Relaxed structures from a DFT study of the Ga vacancy at the threading edge (a-type) dislocation in GaN (P63mc)

They can include metastable forms and reference structures, such as a clean host or a free molecule. Learned potentials proposed many of the starting structures, and made any amorphous part.

The defect in the dipole's cell (Ga339N340, charge +1), relaxed in r2SCAN:
679
Lattice="27.1075 0 -0.0001 1.6682 27.6389 -0.0003 0 0 10.3674" pbc="T T T"
Ga 19.481 0.186 0
Ga 22.838 0.223 0
Ga 16.123 0.274 0
Ga 26.239 0.374 -0.001
Ga 12.719 0.473 0
Ga 9.315 0.658 -0.001
Ga 21.156 13.843 0.001
Ga 19.704 16.614 0.017
Ga 22.605 16.609 0.017
Ga 16.774 17.023 0.009
Ga 25.536 17.013 0.008
Ga 1.435 17.229 0.001
Ga 13.774 17.234 0.001
Ga 18.643 19.784 0.015
Ga 23.658 19.772 0.015
Ga 15.539 19.948 0.002
Ga 26.767 19.928 0.002
Ga 2.827 20.077 0
Ga 12.385 20.092 0
Ga 21.142 22.243 0.018
Ga 14.208 22.749 -0.001
Ga 28.098 22.708 -0.001
Ga 19.448 25.116 0.005
Ga 22.838 25.094 0.005
Ga 16.015 25.336 0.002
Ga 26.277 25.278 0.002
Ga 2.572 25.448 0
Ga 12.627 25.52 0
Ga 9.283 25.606 -0.001
N 18.023 8.417 1.944
N 21.157 8.37 1.944
N 24.296 8.423 1.943
N 14.93 8.561 1.944
N 27.399 8.575 1.942
N 3.313 8.802 1.932
N 11.913 8.777 1.936
N 6.13 9.198 1.883
N 9.094 9.175 1.887
N 19.623 11.161 1.936
N 22.692 11.161 1.936
N 16.588 11.308 1.938
N 25.732 11.31 1.937
N 1.617 11.544 1.935
N 13.599 11.533 1.937
N 4.555 11.835 1.919
N 10.667 11.82 1.921
N 7.615 11.945 1.915
N 21.156 13.892 1.926
N 18.153 14.037 1.931
N 24.162 14.032 1.93
N 15.186 14.296 1.94
N 27.132 14.295 1.938
N 3.009 14.531 1.933
N 12.207 14.526 1.934
N 6.066 14.663 1.93
N 9.158 14.661 1.93
N 19.695 16.707 1.905
N 22.615 16.699 1.904
N 16.784 17.048 1.944
N 25.527 17.036 1.943
N 1.427 17.247 1.94
N 13.782 17.255 1.941
N 4.498 17.383 1.939
N 7.611 17.431 1.939
N 10.72 17.387 1.939
N 23.658 19.737 1.938
N 18.646 19.751 1.939
N 26.779 19.931 1.943
N 15.529 19.954 1.945
N 2.831 20.074 1.946
N 12.381 20.093 1.947
N 6.016 20.155 1.946
N 9.205 20.162 1.947
N 16.13 0.24 1.968
N 19.482 0.157 1.967
N 22.831 0.188 1.966
N 26.233 0.335 1.963
N 12.726 0.438 1.967
N 2.536 0.509 1.964
N 9.319 0.633 1.97
N 5.942 0.66 1.969
N 17.84 2.907 1.96
N 21.152 2.879 1.959
N 24.482 2.937 1.959
N 14.5 3.023 1.963
N 0.751 3.077 1.96
N 11.098 3.227 1.967
N 4.169 3.267 1.966
N 7.636 3.439 1.98
N 19.527 5.615 1.953
N 22.787 5.622 1.953
N 16.263 5.689 1.956
N 26.068 5.71 1.954
N 12.963 5.844 1.96
N 2.286 5.876 1.958
N 5.701 6.15 1.97
N 9.561 6.118 1.972
N 21.143 22.208 2.004
N 17.585 22.519 1.972
N 24.709 22.489 1.97
N 14.207 22.728 1.961
N 28.1 22.682 1.959
N 4.319 22.818 1.956
N 10.9 22.849 1.958
N 7.614 22.878 1.956
N 19.453 25.078 1.978
N 22.835 25.056 1.977
N 26.271 25.237 1.966
N 16.023 25.298 1.968
N 2.568 25.413 1.961
N 12.632 25.493 1.965
N 5.942 25.55 1.962
N 9.284 25.583 1.964
Ga 19.961 18.524 2.538
Ga 22.345 18.513 2.539
Ga 19.49 2.012 2.59
Ga 22.826 2.041 2.589
Ga 16.149 2.096 2.59
Ga 26.2 2.175 2.59
Ga 12.761 2.287 2.593
Ga 2.497 2.351 2.592
Ga 5.927 2.523 2.596
Ga 9.336 2.497 2.596
Ga 21.157 4.722 2.588
Ga 17.877 4.751 2.588
Ga 24.447 4.779 2.588
Ga 0.664 4.913 2.588
Ga 14.577 4.867 2.588
Ga 4.057 5.107 2.592
Ga 11.203 5.07 2.593
Ga 7.645 5.307 2.632
Ga 16.426 7.527 2.59
Ga 19.575 7.453 2.589
Ga 22.743 7.46 2.589
Ga 25.9 7.546 2.589
Ga 1.9 7.698 2.589
Ga 13.329 7.672 2.59
Ga 4.908 7.912 2.588
Ga 10.317 7.887 2.59
Ga 18.063 10.248 2.59
Ga 21.158 10.198 2.589
Ga 24.256 10.253 2.589
Ga 15.019 10.401 2.589
Ga 27.306 10.413 2.587
Ga 3.191 10.642 2.583
Ga 12.029 10.622 2.584
Ga 6.109 10.987 2.582
Ga 9.112 10.971 2.583
Ga 19.615 12.974 2.589
Ga 22.697 12.974 2.589
Ga 16.591 13.138 2.587
Ga 25.726 13.139 2.586
Ga 1.597 13.387 2.585
Ga 13.618 13.378 2.585
Ga 4.572 13.646 2.585
Ga 10.646 13.634 2.586
Ga 7.612 13.745 2.585
Ga 21.153 15.681 2.585
Ga 24.171 15.847 2.588
Ga 18.138 15.854 2.589
Ga 15.205 16.14 2.59
Ga 27.11 16.137 2.59
Ga 3.004 16.358 2.588
Ga 12.21 16.355 2.588
Ga 6.067 16.482 2.587
Ga 9.154 16.48 2.587
Ga 16.987 18.884 2.585
Ga 25.319 18.869 2.584
Ga 1.304 19.079 2.584
Ga 13.902 19.089 2.585
Ga 4.448 19.212 2.585
Ga 10.771 19.217 2.586
Ga 7.612 19.259 2.586
Ga 19.214 21.528 2.61
Ga 23.077 21.51 2.612
Ga 26.481 21.747 2.588
Ga 15.818 21.774 2.589
Ga 2.697 21.902 2.586
Ga 12.514 21.923 2.587
Ga 5.981 21.987 2.587
Ga 9.246 21.995 2.587
Ga 21.141 24.14 2.583
Ga 24.605 24.331 2.59
Ga 17.681 24.366 2.59
Ga 28.019 24.515 2.589
Ga 14.28 24.569 2.59
Ga 4.285 24.655 2.589
Ga 7.618 24.718 2.589
Ga 10.936 24.689 2.589
Ga 22.825 26.931 2.591
Ga 19.464 26.955 2.591
Ga 16.056 27.149 2.592
Ga 26.233 27.08 2.591
Ga 2.535 27.251 2.591
Ga 12.654 27.344 2.591
Ga 5.933 27.397 2.591
Ga 9.292 27.434 2.591
Ga 7.605 8.459 2.713
N 21.158 4.739 4.546
N 17.88 4.767 4.547
N 24.444 4.799 4.545
N 0.657 4.936 4.547
N 14.582 4.885 4.549
N 16.435 7.525 4.535
N 19.577 7.457 4.536
N 22.741 7.465 4.536
N 25.891 7.546 4.533
N 1.879 7.688 4.528
N 13.348 7.659 4.531
N 4.871 7.885 4.517
N 10.351 7.859 4.521
N 7.603 8.161 4.505
N 18.059 10.24 4.531
N 21.157 10.195 4.53
N 24.258 10.247 4.53
N 15.012 10.382 4.53
N 27.312 10.395 4.528
N 3.199 10.622 4.524
N 12.02 10.6 4.526
N 6.124 10.945 4.5
N 9.096 10.926 4.503
N 19.611 12.968 4.524
N 22.7 12.969 4.524
N 16.574 13.114 4.526
N 25.743 13.116 4.525
N 1.613 13.363 4.528
N 13.602 13.354 4.529
N 4.587 13.623 4.519
N 10.631 13.609 4.52
N 7.611 13.724 4.515
N 21.153 15.685 4.513
N 18.114 15.818 4.519
N 24.197 15.811 4.518
N 15.19 16.113 4.533
N 27.125 16.111 4.532
N 3.017 16.339 4.529
N 12.197 16.335 4.531
N 6.072 16.469 4.527
N 9.149 16.467 4.528
N 22.623 18.447 4.475
N 19.684 18.461 4.476
N 16.894 18.868 4.527
N 25.413 18.853 4.525
N 1.337 19.069 4.535
N 13.87 19.076 4.536
N 4.458 19.208 4.536
N 10.761 19.211 4.537
N 7.612 19.257 4.536
N 5.981 22 4.547
N 9.247 22.006 4.547
N 19.49 2.034 4.554
N 16.147 2.122 4.555
N 22.828 2.068 4.552
N 26.2 2.208 4.551
N 12.758 2.317 4.558
N 2.497 2.385 4.556
N 5.929 2.547 4.566
N 9.332 2.521 4.567
N 4.05 5.133 4.556
N 11.207 5.094 4.558
N 7.64 5.32 4.591
N 19.221 21.519 4.591
N 23.065 21.497 4.591
N 15.821 21.786 4.561
N 26.475 21.761 4.56
N 2.695 21.917 4.55
N 12.517 21.935 4.551
N 21.139 24.177 4.565
N 17.68 24.397 4.561
N 24.602 24.364 4.559
N 28.019 24.548 4.554
N 14.278 24.596 4.556
N 4.286 24.682 4.552
N 7.619 24.739 4.552
N 10.935 24.711 4.553
N 19.458 26.983 4.562
N 22.829 26.959 4.561
N 26.235 27.115 4.555
N 16.051 27.181 4.558
N 2.538 27.286 4.554
N 5.936 27.426 4.557
N 12.65 27.372 4.559
N 9.291 27.459 4.558
Ga 19.481 0.188 5.184
Ga 22.839 0.226 5.183
Ga 16.121 0.277 5.184
Ga 26.239 0.375 5.183
Ga 2.541 0.546 5.182
Ga 12.718 0.474 5.183
Ga 5.942 0.686 5.182
Ga 9.315 0.659 5.183
Ga 17.839 2.93 5.18
Ga 21.155 2.902 5.18
Ga 24.486 2.966 5.179
Ga 0.752 3.11 5.178
Ga 14.497 3.051 5.179
Ga 4.17 3.302 5.178
Ga 11.094 3.259 5.179
Ga 7.634 3.451 5.181
Ga 19.528 5.624 5.177
Ga 22.787 5.633 5.176
Ga 16.266 5.697 5.176
Ga 26.066 5.721 5.174
Ga 2.28 5.887 5.169
Ga 12.967 5.852 5.171
Ga 9.556 6.141 5.168
Ga 5.704 6.178 5.167
Ga 18.023 8.407 5.179
Ga 21.158 8.364 5.179
Ga 24.297 8.415 5.178
Ga 14.931 8.542 5.179
Ga 27.398 8.557 5.178
Ga 3.306 8.778 5.176
Ga 11.918 8.752 5.178
Ga 6.161 9.14 5.154
Ga 9.06 9.116 5.156
Ga 19.618 11.144 5.18
Ga 22.697 11.144 5.18
Ga 16.573 11.28 5.18
Ga 25.747 11.284 5.179
Ga 1.632 11.517 5.175
Ga 13.585 11.504 5.177
Ga 4.576 11.804 5.171
Ga 10.644 11.788 5.172
Ga 7.614 11.918 5.169
Ga 21.156 13.876 5.177
Ga 18.128 13.998 5.181
Ga 24.187 13.993 5.18
Ga 15.161 14.263 5.178
Ga 27.157 14.263 5.177
Ga 3.03 14.506 5.178
Ga 12.185 14.5 5.178
Ga 6.074 14.646 5.176
Ga 9.149 14.644 5.177
Ga 19.661 16.667 5.171
Ga 22.649 16.658 5.171
Ga 16.751 17.022 5.179
Ga 25.56 17.011 5.179
Ga 1.449 17.23 5.182
Ga 13.76 17.235 5.183
Ga 4.509 17.374 5.181
Ga 7.611 17.424 5.18
Ga 10.709 17.376 5.181
Ga 23.837 19.736 5.192
Ga 18.47 19.753 5.191
Ga 26.845 19.938 5.186
Ga 15.463 19.958 5.186
Ga 2.855 20.08 5.182
Ga 12.358 20.096 5.182
Ga 6.022 20.161 5.181
Ga 9.2 20.167 5.181
Ga 21.133 22.335 5.244
Ga 24.723 22.538 5.201
Ga 17.565 22.568 5.2
Ga 28.108 22.717 5.186
Ga 4.323 22.843 5.182
Ga 14.197 22.758 5.186
Ga 7.614 22.898 5.181
Ga 10.896 22.87 5.182
Ga 19.439 25.128 5.19
Ga 22.845 25.105 5.19
Ga 16.011 25.339 5.187
Ga 26.28 25.28 5.187
Ga 2.575 25.451 5.184
Ga 12.625 25.524 5.184
Ga 5.945 25.579 5.182
Ga 9.283 25.608 5.183
Ga 21.158 19.18 5.316
N 22.835 0.195 7.149
N 26.234 0.337 7.146
N 2.537 0.51 7.147
N 17.839 2.909 7.144
N 21.153 2.881 7.143
N 24.484 2.94 7.143
N 14.499 3.025 7.146
N 0.751 3.078 7.144
N 4.169 3.267 7.149
N 19.527 5.616 7.137
N 22.787 5.623 7.137
N 16.263 5.69 7.139
N 26.069 5.71 7.138
N 12.962 5.844 7.144
N 2.286 5.876 7.142
N 18.023 8.417 7.128
N 21.157 8.37 7.128
N 24.296 8.423 7.127
N 14.929 8.56 7.127
N 27.4 8.574 7.126
N 3.314 8.801 7.116
N 11.912 8.777 7.119
N 6.131 9.197 7.067
N 9.094 9.175 7.07
N 19.624 11.162 7.119
N 22.692 11.162 7.119
N 16.586 11.304 7.122
N 25.734 11.306 7.121
N 1.619 11.541 7.119
N 13.598 11.531 7.121
N 4.556 11.833 7.103
N 10.666 11.818 7.105
N 7.615 11.944 7.098
N 21.156 13.898 7.105
N 18.147 14.028 7.116
N 24.168 14.022 7.115
N 15.181 14.289 7.123
N 27.137 14.288 7.121
N 3.012 14.528 7.116
N 12.204 14.523 7.118
N 6.067 14.662 7.113
N 9.158 14.66 7.114
N 19.68 16.704 7.106
N 22.631 16.694 7.106
N 16.764 17.042 7.124
N 25.548 17.029 7.123
N 1.439 17.246 7.124
N 13.771 17.254 7.125
N 4.503 17.383 7.123
N 7.611 17.431 7.122
N 10.715 17.387 7.123
N 21.158 19.494 7.104
N 18.446 19.769 7.143
N 23.862 19.752 7.143
N 26.854 19.942 7.132
N 15.455 19.965 7.134
N 2.857 20.078 7.13
N 12.354 20.097 7.131
N 6.022 20.157 7.13
N 9.199 20.164 7.131
N 14.2 22.735 7.146
N 28.106 22.689 7.144
N 4.322 22.822 7.14
N 7.614 22.88 7.14
N 10.897 22.852 7.142
N 2.57 25.416 7.145
N 12.63 25.496 7.149
N 5.942 25.552 7.146
N 9.284 25.585 7.147
N 16.127 0.248 7.151
N 19.482 0.163 7.151
N 12.725 0.44 7.151
N 9.318 0.635 7.154
N 5.942 0.661 7.153
N 11.097 3.227 7.151
N 7.635 3.439 7.164
N 5.702 6.15 7.153
N 9.56 6.118 7.155
N 21.137 22.314 7.194
N 17.576 22.532 7.158
N 24.714 22.501 7.157
N 19.446 25.1 7.161
N 22.841 25.077 7.161
N 26.273 25.241 7.15
N 16.02 25.304 7.152
Ga 19.731 18.502 7.709
Ga 22.575 18.488 7.709
Ga 19.49 2.016 7.774
Ga 22.828 2.045 7.774
Ga 16.148 2.1 7.775
Ga 26.2 2.176 7.774
Ga 12.76 2.289 7.777
Ga 2.497 2.352 7.776
Ga 5.927 2.523 7.78
Ga 9.335 2.498 7.78
Ga 21.157 4.723 7.772
Ga 17.877 4.753 7.772
Ga 24.447 4.78 7.771
Ga 0.664 4.914 7.771
Ga 14.576 4.868 7.772
Ga 4.057 5.107 7.776
Ga 11.203 5.07 7.777
Ga 7.645 5.307 7.816
Ga 16.426 7.528 7.774
Ga 19.575 7.454 7.773
Ga 22.743 7.46 7.772
Ga 25.9 7.546 7.772
Ga 1.9 7.698 7.773
Ga 13.328 7.672 7.774
Ga 4.909 7.911 7.772
Ga 10.317 7.887 7.774
Ga 18.063 10.248 7.773
Ga 21.158 10.198 7.772
Ga 24.255 10.253 7.772
Ga 15.018 10.399 7.773
Ga 27.307 10.411 7.772
Ga 3.193 10.64 7.767
Ga 12.028 10.621 7.768
Ga 6.11 10.986 7.765
Ga 9.112 10.97 7.767
Ga 19.617 12.975 7.769
Ga 22.695 12.975 7.769
Ga 16.586 13.133 7.771
Ga 25.731 13.133 7.77
Ga 1.601 13.383 7.768
Ga 13.614 13.375 7.769
Ga 4.574 13.644 7.769
Ga 10.645 13.632 7.77
Ga 7.612 13.743 7.769
Ga 21.153 15.686 7.757
Ga 18.122 15.839 7.762
Ga 24.189 15.831 7.762
Ga 15.193 16.132 7.771
Ga 27.123 16.128 7.77
Ga 3.011 16.354 7.771
Ga 12.203 16.352 7.772
Ga 6.069 16.48 7.771
Ga 9.152 16.479 7.771
Ga 16.878 18.88 7.791
Ga 25.429 18.863 7.791
Ga 1.345 19.078 7.777
Ga 13.861 19.088 7.777
Ga 4.461 19.212 7.772
Ga 10.757 19.217 7.773
Ga 7.612 19.259 7.772
Ga 19.229 21.511 7.767
Ga 23.057 21.487 7.765
Ga 26.484 21.75 7.768
Ga 15.813 21.778 7.77
Ga 2.701 21.904 7.77
Ga 12.51 21.926 7.771
Ga 5.983 21.988 7.771
Ga 9.245 21.997 7.771
Ga 21.14 24.184 7.792
Ga 24.603 24.337 7.777
Ga 17.681 24.373 7.777
Ga 28.02 24.519 7.775
Ga 14.278 24.573 7.775
Ga 4.286 24.657 7.773
Ga 7.618 24.719 7.773
Ga 10.935 24.691 7.774
Ga 22.83 26.942 7.776
Ga 19.459 26.967 7.777
Ga 26.234 27.083 7.775
Ga 16.054 27.153 7.776
Ga 2.536 27.253 7.775
Ga 12.653 27.346 7.776
Ga 5.934 27.398 7.775
Ga 9.292 27.436 7.775
Ga 7.605 8.458 7.896
N 19.49 2.033 9.739
N 16.147 2.12 9.74
N 22.828 2.066 9.737
N 26.2 2.207 9.735
N 12.758 2.317 9.742
N 2.497 2.384 9.74
N 21.158 4.738 9.73
N 17.88 4.766 9.731
N 24.445 4.799 9.729
N 0.657 4.936 9.73
N 14.582 4.885 9.733
N 4.05 5.133 9.74
N 11.207 5.094 9.742
N 16.434 7.524 9.719
N 19.577 7.456 9.72
N 22.741 7.464 9.719
N 25.892 7.546 9.717
N 1.878 7.689 9.712
N 13.348 7.661 9.715
N 4.871 7.886 9.701
N 10.351 7.86 9.705
N 7.603 8.162 9.689
N 18.057 10.239 9.714
N 21.157 10.194 9.714
N 24.26 10.246 9.713
N 15.014 10.385 9.714
N 27.31 10.399 9.713
N 3.198 10.624 9.708
N 12.022 10.602 9.71
N 6.123 10.946 9.684
N 9.097 10.927 9.686
N 19.607 12.962 9.705
N 22.704 12.962 9.705
N 16.58 13.124 9.711
N 25.736 13.127 9.71
N 1.608 13.367 9.712
N 13.606 13.357 9.713
N 4.585 13.624 9.703
N 10.633 13.611 9.704
N 7.611 13.725 9.699
N 21.153 15.642 9.68
N 18.142 15.844 9.696
N 24.167 15.839 9.695
N 15.211 16.12 9.717
N 27.103 16.119 9.716
N 3.007 16.342 9.714
N 12.207 16.337 9.715
N 6.069 16.47 9.712
N 9.152 16.468 9.712
N 20.004 18.51 9.739
N 22.297 18.502 9.738
N 17.031 18.864 9.739
N 25.272 18.851 9.738
N 1.288 19.069 9.729
N 13.919 19.076 9.729
N 4.443 19.209 9.724
N 10.776 19.212 9.725
N 7.612 19.258 9.723
N 19.233 21.541 9.745
N 23.054 21.525 9.742
N 15.835 21.78 9.741
N 26.462 21.756 9.739
N 2.688 21.913 9.733
N 12.523 21.931 9.734
N 5.98 21.998 9.731
N 9.249 22.005 9.731
N 17.682 24.397 9.748
N 24.601 24.365 9.746
N 28.016 24.543 9.739
N 14.282 24.591 9.742
N 4.285 24.679 9.737
N 7.619 24.737 9.736
N 10.937 24.708 9.738
N 19.459 26.979 9.748
N 22.828 26.955 9.747
N 26.235 27.114 9.74
N 16.052 27.18 9.743
N 2.537 27.284 9.739
N 5.936 27.424 9.741
N 12.65 27.37 9.743
N 9.292 27.457 9.742
N 5.929 2.546 9.75
N 9.333 2.52 9.751
N 7.641 5.32 9.775
N 21.14 24.159 9.773
N 21.152 19.071 10.166
Ga 6.16 9.141 10.338
Ga 9.06 9.117 10.34
Ga 2.54 0.545 10.366
Ga 5.942 0.685 10.366
Ga 17.839 2.929 10.364
Ga 21.154 2.901 10.364
Ga 14.497 3.05 10.363
Ga 24.486 2.965 10.363
Ga 0.752 3.109 10.362
Ga 4.17 3.302 10.362
Ga 11.094 3.259 10.363
Ga 7.634 3.451 10.365
Ga 19.528 5.623 10.361
Ga 22.787 5.632 10.36
Ga 16.266 5.697 10.359
Ga 26.066 5.721 10.358
Ga 2.28 5.888 10.353
Ga 12.968 5.852 10.355
Ga 9.557 6.141 10.352
Ga 5.703 6.178 10.351
Ga 18.022 8.406 10.363
Ga 21.158 8.362 10.363
Ga 24.298 8.414 10.362
Ga 14.931 8.544 10.363
Ga 27.397 8.56 10.361
Ga 3.306 8.779 10.359
Ga 11.919 8.752 10.362
Ga 19.616 11.138 10.365
Ga 22.699 11.139 10.364
Ga 16.575 11.284 10.364
Ga 25.744 11.289 10.363
Ga 1.63 11.519 10.36
Ga 13.586 11.507 10.361
Ga 4.576 11.805 10.355
Ga 10.645 11.789 10.356
Ga 7.614 11.919 10.353
Ga 18.135 14.004 10.366
Ga 24.179 14.001 10.365
Ga 15.165 14.267 10.364
Ga 27.153 14.268 10.363
Ga 3.028 14.508 10.362
Ga 12.187 14.501 10.363
Ga 6.073 14.647 10.361
Ga 9.15 14.644 10.361
Ga 4.503 17.374 10.365
Ga 7.611 17.424 10.364
Ga 10.714 17.376 10.366
Ga 6.016 20.16 10.365
Ga 9.206 20.166 10.366
Ga 24.708 22.531 10.364
Ga 17.583 22.559 10.365
Ga 4.319 22.839 10.365
Ga 7.614 22.895 10.365
Ga 10.901 22.865 10.366
Ga 5.944 25.577 10.366
